{"formula": "tetragonal Cs₂SF₄Cl₂", "sg": "I4/m, tetragonal", "xc": "PBEsol+D3(BJ)", "theoretical electronic band gap [eV]": 2.3}
{"formula": "trigonal ordered Nb₀.₅Ta₀.₅Mo₂", "sg": "P3m1, trigonal", "xc": "PBEsol", "room-temperature resistivity [μΩ cm]": 5}
{"formula": "Al2SSe2", "sg": "Cc", "xc": "r2SCAN+D3(BJ)", "static ε_r": 8}
{"formula": "tetragonal Pt₂Zr₂Sr", "sg": "I4/mmm, tetragonal", "xc": "r²SCAN", "enthalpy of formation [eV atom⁻¹]": -0.9}
{"formula": "Ta2Hf2Ru", "sg": "I4/mmm", "xc": "r2SCAN-L", "remark": "doubtful: it includes the strain energy of another functional's geometry", "enthalpy of formation [eV atom⁻¹]": -0.1}
{"formula": "cubic ordered Hf₀.₂₅Zr₀.₇₅RuSb", "sg": "P4̄3m, cubic", "xc": "r²SCAN", "crystal density [g/cm³]": 8.891, "mean nearest-neighbour (NN) spacing [Å]": 2.727, "a-axis lattice constant [Å]": 6.307, "mean bond length at the Hf site for 4-fold coordination [Å]": 2.719, "mean bond length at the Zr site for 4-fold coordination [Å]": 2.735}
{"formula": "tetragonal NiPtIr₂", "sg": "I4̄m2, tetragonal", "case": "+1.5% biaxial strain parallel to (001)", "xc": "r²SCAN", "remark": "without LO-TO splitting", "highest-frequency Γ mode without LO–TO splitting [cm-1]": 218}
{"formula": "hexagonal YKPo₂", "sg": "P6₃/mmc, hexagonal", "xc": "LDA+SOC", "remark": "doubtful: it includes the strain energy of another functional's geometry", "enthalpy of formation [eV atom⁻¹]": -1.0}
{"formula": "rhombohedral Al₄Pt", "sg": "R3̄m, rhombohedral", "xc": "SevenNet-l3i5 (machine-learned potential)", "enthalpy of formation [eV atom⁻¹]": -0.3}
{"formula": "tetragonal TiLaSiGe₂", "sg": "I4̄m2, tetragonal", "xc": "PBEsol", "enthalpy of formation [eV atom⁻¹]": -0.6}
{"formula": "Sc2Au2CuZnAl2", "sg": "P-4m2", "xc": "HSE06", "electronic density of states near the Fermi level (within about 0.2 eV) [states/eV per atom]": 0.181}
{"formula": "trigonal In₃Pd₂", "sg": "P3̄m1, trigonal", "case": "-1% uniaxial strain parallel to [112̄0]", "xc": "revTPSS", "electronic density of states near the Fermi level (within about 0.2 eV) [states/eV per atom]": 0.297}
{"formula": "orthorhombic SnSrO₃", "sg": "Imma, orthorhombic", "xc": "PBEsol", "wavenumber of the lowest-lying optical phonon at the Brillouin zone centre (negative if imaginary) [cm-1]": 79.06, "orientationally averaged electronic relative permittivity ε_r,∞": 4.469, "zero-frequency electronic refractive index (directional average)": 2.114}
{"formula": "rhombohedral TiSe₂", "sg": "R3m, rhombohedral", "xc": "vdW-DF2", "remark": "without LO-TO splitting", "highest-frequency Γ mode without LO–TO splitting [cm-1]": 260}
{"formula": "hexagonal ordered Hf₂In₀.₅Ga₀.₅N", "sg": "P6̄m2, hexagonal", "xc": "HSE06", "theoretical electronic band gap [eV]": 0.0}
{"formula": "tetragonal ordered HgS₀.₂₅Se₀.₇₅", "sg": "P4̄m2, tetragonal", "xc": "Stillinger-Weber (force field)", "G_Hill [GPa]": 19.96, "E_VRH [GPa]": 53.46, "C11 [GPa]": 84.55, "C12 [GPa]": 36.18, "C13 [GPa]": 45.27, "C33 [GPa]": 75.13}